## bare W(110) against amorphous Si3N4 having 4.3 NH2 and 4.3 NH sites per nm², initial uptake of MoCl5 after the inhibitor 2,2,6,6-tetramethyl-3,5-heptanedione (enol) (100 Pa; a layer with a one-molecule gap in each cell wherever it stays), precursor at 10 Pa
transition-state theory on rev-vdW-DF2//r2SCAN+rVV10 (no better than guessing on published processes) results
remark: this method missed its lab check on sticking probabilities; first steps on ideal surfaces, not a film's selectivity; one patch of a glass that a learned potential made; the limits are for a further step that takes 1 s or no time; the slab has a lower form; this approach missed its lab check on selectivity; uptake on Si3N4 may be too high; uptake on W(110) may be too high
lower bound on the orders of magnitude by which uptake is faster on W(110) than on Si3N4 at 550 °C: 0.4
upper bound on log10 of the uptake-rate ratio, W(110) to Si3N4, at 550 °C: 1.4